Simulation summary

## PtCoLaSi2 (#129), lattice fixed to that of LaIrPtSi2
hybrid DFT (HSE06) results
calculated band gap Eg: 0.00 eV

## Ba2GeS3 (#15), lattice fixed to that of Sr2GeS3
hybrid DFT (HSE06) results
calculated band gap Eg: 2.23 eV

## B7As3Sb4 (#146)
PET-MAD-S 1.6 (machine-learned potential) results
remark: without LO-TO splitting
highest Γ-point phonon frequency: 660 cm-1

## TiPdSi (P4/nmm)
SevenNet-0 (machine-learned potential) results
remark: without LO-TO splitting
highest Γ-point phonon frequency: 340 cm-1

## In4AuCoSr2 (#38)
MACE-MPA-0 (machine-learned potential) results
cell volume per atom: 25.2 A^3/atom

## Ir2Te (#194)
SevenNet-l3i5 (machine-learned potential) results
G_Hill: 40.43 GPa
Young's modulus (Voigt–Reuss–Hill average): 113.9 GPa
elastic constant C11: 247.6 GPa
elastic constant C12: 182.6 GPa
elastic constant C13: 184.7 GPa
elastic constant C33: 286.0 GPa

## ordered Hf2.5Ti0.5Rh4In (#10), (100) plane strained biaxially by -1.2%
DFT-PBEsol results
electronic density of states near the Fermi level (within about 0.4 eV): 0.747 states/eV per atom
strain energy: 4.083 meV per atom
half-trace of the in-plane stress tensor (compression negative): -3.252 GPa

## Al4Ag2PtIr (#99)
DFT-PBEsol results
electronic density of states near the Fermi level (within about 0.2 eV): 0.298 states/eV per atom
G_Hill: 42.03 GPa
Young's modulus (Voigt–Reuss–Hill average): 114.7 GPa
elastic constant C11: 220.2 GPa
elastic constant C12: 101.0 GPa
elastic constant C13: 124.6 GPa